First-principles data

Q: What does r2SCAN+rVV10 give for the reaction Si-H* + Si3H8 → Si-SiH2(SiH3)* + SiH4 on 2×1-reconstructed Si(100) with both atoms of each dimer terminated by one H apiece (simulation cell cross-section 1.18 nm²)?
A: The H–Si separation at the saddle point for the bond that forms is 1.79 angstrom, the Si-Si separation at the saddle point (bond formed in the reaction) is 2.57 angstrom, the d_TS(Si–H) of the bond cleaved in the reaction is 1.86 angstrom, the interatomic Si–Si distance at the TS for a bond that breaks is 2.52 angstrom and the lower limit on the imaginary-mode wavenumber at the TS is 597 cm-1.

Q: What does r2SCAN+rVV10 give for the reaction SiH2* → SiH* + H* (decomposition of an adsorbed fragment; the group's H moves to a surface Si atom that is two bonds from its site) bridging the two atoms of one dimer (Si and Si) on otherwise clean silicon (001)-2×1 surface with one germanium atom just beneath the site (periodic surface cell, 2.36 nm²)?
A: The R(H-Si) in the transition-state geometry, new bond is 1.66 angstrom, the TS bond length of the Si–H bond that is cleaved is 2.05 angstrom and the minimum possible magnitude of the imaginary frequency at the saddle point is 827 cm-1.